Simulation summary

With B2GP-PLYP-D3(BJ)//ωB97X-D3(BJ), we obtain for gaseous Ru(CO)(N2) (name: carbonyl(dinitrogen)ruthenium) (remark: the singlet is spin-contaminated, so the true gap is probably about twice this) an electronic energy of the singlet state with respect to the triplet state of 0.33 eV.
Calculations on gaseous Ta(NMe2) (name: (dimethylamido)tantalum) with PBE0-D3(BJ)//ωB97X-D3(BJ) (remark: the singlet is spin-contaminated, so the true gap is probably about twice this) yield an electronic energy of the singlet state with respect to the triplet state of 0.33 eV.
With B2GP-PLYP-D3(BJ)//ωB97X-D3(BJ), we obtain for gaseous CoH(CO)2 (name: dicarbonylhydridocobalt) (remark: the singlet is spin-contaminated, so the true gap may differ much) an electronic energy of the singlet state with respect to the triplet state of 0.43 eV.
Calculations on gaseous Ru(allyl)Br (name: (allyl)bromoruthenium) with PBE0-D3(BJ)//ωB97X-D3(BJ) (remark: the singlet is spin-contaminated, so the true gap is probably about twice this) yield an electronic energy of the singlet state with respect to the triplet state of 0.35 eV.